Simulation summary

PBE+D3(BJ) predicts that a freestanding sheet of InGaTe2 (two layers, turned 180°, Te over Ga) has a binding energy of the two layers of 0.302 J/m².
DFT-PBEsol gives TaN (P-62m) a density of states within about 0.4 eV of the Fermi level of 0.111 states/eV per atom.
rVV10 gives PtPdTe4 (P2/m) (remark: doubtful: it includes the strain energy of another functional's geometry) a formation energy of -0.27 eV per atom.
SevenNet-l3i5+D3(BJ) (machine-learned potential) predicts that a freestanding sheet of Sb2SeTe2 (two layers, parallel, Se over Te) has a binding energy of the two layers of 0.211 J/m².